Simulation summary

* SnZnGe2O6 (space group R3), R3 order with 42% unlike pairs: r2SCAN meta-GGA crystal density 4.914 g/cm3, average nearest-neighbor distance 1.923 angstrom
* VRbS2O8 (space group C2/m): r2SCAN meta-GGA crystal density 3.140 g/cm3, average nearest-neighbor distance 1.637 angstrom, unit-cell parameter a 8.258 angstrom, unit-cell edge length b 5.167 angstrom, c-axis length 8.172 angstrom, cell angle beta (conventional cell) 94.82 degrees
* Hg2GeSe4 (space group I-42m): HSE06 hybrid DFT crystal density 6.458 g/cm3, average nearest-neighbor distance 2.456 angstrom, unit-cell parameter a 6.131 angstrom, c-axis length 10.80 angstrom, mean Se-site bond distance (CN = 3) 2.574 angstrom [experimental value: Hg2GeSe4 (tetragonal, low-temperature modification, I-4): density = 7.179 g/cm³ (calculated from X-ray cell)]
* Co5Al4 (space group I4/mmm): r2SCAN meta-GGA crystal density 6.188 g/cm3, average nearest-neighbor distance 2.430 angstrom, unit-cell parameter a 8.653 angstrom, c-axis length 2.885 angstrom, mean Al-site bond distance (CN = 8) 2.534 angstrom
* Ru2Sr2CP2 (space group C2/m): r2SCAN meta-GGA crystal density 5.633 g/cm3, average nearest-neighbor distance 2.275 angstrom, unit-cell parameter a 11.24 angstrom, unit-cell edge length b 3.988 angstrom, c-axis length 7.148 angstrom, cell angle beta (conventional cell) 123.8 degrees
* Mn2Na2NiO6 (space group R3): DFT (PBEsol) crystal density 4.394 g/cm3, average nearest-neighbor distance 1.995 angstrom, unit-cell parameter a 4.955 angstrom, c-axis length 16.56 angstrom, mean Na-site bond distance (CN = 11) 2.599 angstrom
* BaSrInVO6 (space group F-43m): DFT (PBEsol) crystal density 6.289 g/cm3, average nearest-neighbor distance 2.093 angstrom, unit-cell parameter a 8.011 angstrom, mean In-site bond distance (CN = 6) 2.130 angstrom
* CsI3 (space group R-3m): HSE06 hybrid DFT crystal density 2.801 g/cm3, average nearest-neighbor distance 3.165 angstrom, unit-cell parameter a 6.359 angstrom, c-axis length 26.08 angstrom, average I-site bond length (first coordination sphere) 2.906 angstrom [experimental value: CsI3 (Pnma): density = 4.47 g/cm³]
* PbAlNb6 (space group Pm-3): r2SCAN meta-GGA crystal density 8.997 g/cm3, average nearest-neighbor distance 2.627 angstrom, unit-cell parameter a 5.267 angstrom, mean Pb-site bond distance (CN = 12) 2.970 angstrom
* LiAlO2 (space group I-42d): r2SCAN meta-GGA crystal density 2.724 g/cm3, average nearest-neighbor distance 1.821 angstrom, unit-cell parameter a 4.394 angstrom, c-axis length 8.326 angstrom, mean Li-site bond distance (CN = 4) 1.986 angstrom [experimental value: LiAlO2 (phase not stated): density = 2.55 g/cm³]
* AlFeCuTi (space group F-43m): DFT (PBEsol) crystal density 6.423 g/cm3, average nearest-neighbor distance 2.536 angstrom, unit-cell parameter a 5.856 angstrom, mean Cu-site bond distance (CN = 8) 2.536 angstrom
* Cd4SnSe4Te (space group R3m): r2SCAN+rVV10 crystal density 6.876 g/cm3, average nearest-neighbor distance 2.870 angstrom, unit-cell parameter a 4.102 angstrom, c-axis length 50.30 angstrom, mean Cd-site bond distance (CN = 6) 2.877 angstrom